Simulation summary

TiNbGa2 [Pmmm], (110) surface, 11.4 Å film / PW91 (remark: doubtful: it includes the strain energy of another functional's geometry) / γ_surf 1.43 J/m^2
Fe2SeTe [P-6m2], (11-20) surface, 6.0 Å film / DFT-PBE / electronic density of states near the Fermi level (within about 0.2 eV) 0.863 states/eV per atom / spin polarization near the Fermi level -19.27 % / largest atomic spin magnetic moment 2.414 Bohr magnetons